First-principles data

Formula & System & Functional & Remark & Infrared intensity (per cell, field normal to the surface) [km/mol] \\
\hline
otherwise H-covered Si(110) & band of the Si-H stretch of SiH bonded to three Si (2 modes per cell) at the reacting site before the step SiH2CH3* → SiH* + CH4(g) (at two bonded surface atoms (Si-SiH2CH3 and Si-H)), 1.3 nm² cell & DFT (PBEsol) & not checked against measurements & 11 \\